First-principles data

| Compound | Space group | Functional | Result |
|---|---|---|---|
| Ta<sub>2</sub>V<sub>3</sub>Cr | R-3m | r2SCAN | free-carrier plasma frequency 3.25 eV; v<sub>F</sub>,rms 3.93 ×10⁵ m/s; figure of merit ρ<sub>0λ</sub> 20.7 ×10⁻¹⁶ Ω m²; smallest intraband plasma frequency 3.15 eV; maximum plasma frequency 3.45 eV; best-axis ρλ 18.5 ×10⁻¹⁶ Ω m² |
| Ca<sub>2</sub>Ag<sub>6</sub>Ga | R-3m | r2SCAN | formation energy from the elements -0.22 eV/atom |
| MgZnAl4 | Cmc21 | r2SCAN | imaginary part of the dielectric constant due to interband transitions at 3 eV 7.6; imaginary part of the dielectric constant due to interband transitions at 5 eV 1.3 |
| Sc<sub>3</sub>C<sub>2</sub> | R-3c | r2SCAN | 3d-projected local density of states at the Fermi level per eV per scandium atom 0.78; 2p-projected local density of states at the Fermi level per eV per carbon atom 0.14 |
| Ca<sub>2</sub>RhIn<sub>6</sub> | P-3m1 | r2SCAN | imaginary part of the dielectric constant due to interband transitions at 3 eV 13; imaginary part of the dielectric constant due to interband transitions at 5 eV 5.1 |
| TlBi3O4Br2 | Amm2 | r²SCAN shifted to the HSE06 gap+SOC | refractive index along the a axis at 589 nm 2.64; index of refraction for b-polarized light (589 nm) 2.64; n<sub>c</sub>(589 nm) 2.43 |
| Ti<sub>2</sub>RhZn | P4/mmm | r2SCAN | V<sub>zz</sub>(Zn) 1.11 ×10²¹ V/m²; Zn-site field-gradient asymmetry parameter 0.00; abs(C<sub>Q</sub>) for Zn 3.29 MHz; highest pure quadrupole resonance frequency of zinc 0.986 MHz |
| SrAuGe | P-6m2 | r2SCAN | density of states at the Fermi energy including spin-orbit interaction 0.46 per eV per atom |
| CaAu<sub>2</sub>Al | P6<sub>3</sub>/mmc | r2SCAN | V/N 20.8 Å³/atom |
| Ca2Cu4Al5 | Fmmm | r2SCAN | 3d-projected local density of states at the Fermi level per eV per calcium atom 0.29; 3d-projected local density of states at the Fermi level per eV per copper atom 0.072; 3p-projected local density of states at the Fermi level per eV per aluminum atom 0.35 |
| C<sub>2</sub>H<sub>6</sub>ClCuSe | P2<sub>1</sub>/c | r²SCAN+rVV10 | bulk modulus divided by modulus of rigidity 2.10; longitudinal sound velocity v<sub>L</sub> 3.05 km s⁻¹; transverse sound velocity 1.65 km s⁻¹; mean sound velocity v<sub>m</sub> 1.84 km s⁻¹; Debye temperature 242 K; minimum lattice thermal conductivity 0.69 W/m·K |
| Hf<sub>3</sub>NiRh<sub>2</sub>Al<sub>3</sub> | P-62m | r2SCAN | ε<sub>1</sub> at 633 nm 5.9; imaginary dielectric function ε<sub>2</sub>(633 nm) 21 |
| ScPt<sub>2</sub>Au | I-4m2 | r2SCAN | imaginary part of the dielectric constant due to interband transitions at 3 eV 21; imaginary part of the dielectric constant due to interband transitions at 5 eV 9.3 |
| K<sub>2</sub>BrClF<sub>8</sub> | Immm | r2SCAN | electron effective mass along b 4.8 m₀; c-axis electron effective mass 5.3 m₀; electron m* (∥ a) 8.6 m₀ |
| monoclinic Bi2CeLi3S6 | #12 | r2SCAN | on-site magnetic moment m_Ce 1.00 μ_B |
| Ac<sub>3</sub>Ni<sub>2</sub>AlO<sub>9</sub> | P-3m1 | r²SCAN+U | volume magnetization μ<sub>0M</sub> 0.13 T; spin polarisation at the Fermi level 100 % |